Computed values

HSE06 run on CdGeO3 ilmenite (space group #148) finished: κ_lat (a axis, 300 K, HSE06 BTE) = 9.06 W/(m K), phononic thermal conductivity κph parallel to the crystallographic b axis at 300 K from the BTE at the HSE06 level = 9.06 W/(m K), HSE06 lattice thermal conductivity κ_lat in the c direction at 300 K from the phonon Boltzmann equation = 6.45 W/(m K), phonon mean free path at 50% cumulative lattice thermal conductivity at 300 K (BTE, HSE06) = 48.9 nm, average lattice thermal conductivity without isotope scattering at 300 K from the Boltzmann transport equation using HSE06 = 8.32 W/(m K), proportion of heat-carrying phonon scattering due to 4-phonon interactions at 300 K (Peierls-Boltzmann equation, HSE06 hybrid functional) = 7.7 %
r2SCAN run on orthorhombic YCuSi2 (131) (space group #63) finished: work function Φ = 3.95 eV
a photodiode's simulation (drift-diffusion, with HSE06's gap and AMSET on r²SCAN's bands) run on orthorhombic ZnSiN2 (remark: for evenly absorbed light, since the calculation absorbs none) finished: photodiode 3 dB bandwidth = 4.73 GHz, photodiode saturation current density = 740.1 A/cm²
r²SCAN with independent particles and HSE06's gap, where absorption reaches 1 per μm run on stannite CuZn2GaSe4 (space group I-42m) finished: photon energy at which the absorption coefficient reaches 1 μm⁻¹ = 1.88 eV
r2SCAN run on cubic Ni2GaO4 (space group #227) finished: largest site-resolved magnetic moment = 1.34 Bohr magnetons, Js = 0.51 T, magnitude of the spin polarization at the Fermi level = 100 %, min(E_non-FM) − EFM = 10 meV per magnetic atom
r2SCAN run on HfCuCd2 (space group I4/mmm) finished: G-modulus = 44 GPa, Young's modulus = 116 GPa
r2SCAN run on CaF2-type PtAl2 finished: net magnetic moment μ = 0.00 μB per atom
r2SCAN run on rhombohedral Ti3Ni4Zn (11-20) (space group #166) finished: work function Φ = 4.19 eV
HSE06 run on M-ErTaO4 finished: κ_lat (a axis, 300 K, HSE06 BTE) = 6.83 W/(m K), phononic thermal conductivity κph parallel to the crystallographic b axis at 300 K from the BTE at the HSE06 level = 4.26 W/(m K), HSE06 lattice thermal conductivity κ_lat in the c direction at 300 K from the phonon Boltzmann equation = 6.67 W/(m K), phonon mean free path at 50% cumulative lattice thermal conductivity at 300 K (BTE, HSE06) = 22.1 nm, average lattice thermal conductivity without isotope scattering at 300 K from the Boltzmann transport equation using HSE06 = 5.77 W/(m K), proportion of heat-carrying phonon scattering due to 4-phonon interactions at 300 K (Peierls-Boltzmann equation, HSE06 hybrid functional) = 4.9 %
r2SCAN run on MgHg2ZnSe4 (space group I-4) finished: density ρ = 6.24 g cm⁻³, decomposition energy ΔEd (compound minus competing phases) = 16 meV/atom, cohesive energy Ec = 2.47 eV per atom
G0W0 with spin-orbit coupling run on rhombohedral BaCN2 finished: theoretical bandgap energy = 4.15 eV
r2SCAN run on rhombohedral Zn3InGaO6 (space group #160) finished: volume = 11.7 Å³ per atom
r²SCAN+rVV10, with independent particles run on Fe5Al6 (space group Immm) finished: extinction coefficient k of the film at 365 nm = 2.16, film RI at 365 nm = 2.58
r²SCANh run on monoclinic CaLaMgTaO6 (space group #4) finished: volume = 12.3 Å³ per atom
TASK run on La2Hf2O7 pyrochlore finished: theoretical bandgap energy = 5.65 eV [measured: La2Hf2O7 (Fd-3m): band gap = 5.6 eV (film, photoconductivity)]
DD-r²SCANH with spin-orbit coupling run on La2MgSnO6 (space group P21/c) finished: lowest direct band-to-band transition energy minus band gap in DD-r2SCANH = 0.22 eV
r2SCAN run on orthorhombic La3NiGa10 (space group #71), spin-orbit: if heavy finished: α²F-weighted log-average phonon energy from r2SCAN, including any correction for SOC = 13.2 meV, λ⟨ω²⟩ = 78.5 meV²
HSE06 run on monoclinic LuMoO4 (space group #15) finished: theoretical bandgap energy = 1.51 eV
r2SCAN run on monoclinic Sc2Ti3Si4 (100) (space group #14) finished: γ_surf = 1.75 J/m2
r2SCAN run on Zr6Cu7Zn16 (space group Fm-3m) finished: B0 = 125 GPa
r²SCAN with independent particles and HSE06's gap, at long wavelengths run on o-P2O5 finished: zero-frequency birefringence at the independent-particle level = 0.046, n(0) (IPA) = 1.57 [measured: size of the birefringence = 0.044 (orthorhombic (metastable)), refractive index = 1.545 (orthorhombic, at 589 nm, least principal value, metastable phase)]
HSE06 run on monoclinic SrCa2Si2As4 (space group #15) finished: theoretical min. direct gap = 1.50 eV
r2SCAN run on rhombohedral Zr8C4O3 (space group #166) finished: electrical resistivity of a square nanowire 8 nm wide at 300 K (r2SCAN) = 54.5 micro-ohm cm
Eliashberg theory (on r²SCAN's linear response, with PBEsol's spin-orbit correction) run on tetragonal Nb8Os (space group #139) finished: coherence length ξ of the defect-free superconductor from r2SCAN, with any correction for spin-orbit interaction = 137 nm, r2SCAN λ⟨ω²⟩ with spin-orbit correction where applied = 241 meV², α²F-weighted log-average phonon energy from r2SCAN, including any correction for SOC = 17.1 meV